Calculated properties

With r2SCAN, we obtain for Au$_8$Ag (space group I4/mmm) (-1% uniaxial strain along [110]) an electronic DOS in a window of about ±0.2 eV centered on the Fermi energy of 0.237 states/eV per atom.

Calculations on ZrTaSe$_4$ (space group C2/m) with r2SCAN+rVV10 yield an electronic DOS in a window of about ±0.2 eV centered on the Fermi energy of 0.363 states/eV per atom.

Calculations on LaRuAl (space group C2/m) with r2SCAN+rVV10 yield an electronic DOS in a window of about ±0.2 eV centered on the Fermi energy of 0.587 states/eV per atom.

With revTPSS, we obtain for delta-HfN (+2.4% uniaxial strain along [111], other dimensions held) an electronic DOS in a window of about ±0.2 eV centered on the Fermi energy of 0.309 states/eV per atom, an average band velocity magnitude at E$_F$ of 10.53 10⁵ m/s, a strain energy E$_s$ of 8.752 meV atom⁻¹ and a tension-positive uniaxial stress of 10.06 GPa.